According to PBE, Si₂CGe in R3m ((0001) plane strained biaxially by +4.5%) has an atomic volume of 17 Å³ per atom.

According to PBEsol, ordered In₀.₅Ga₀.₅N in P6̄m2 has an E_f of 0.0 eV per atom.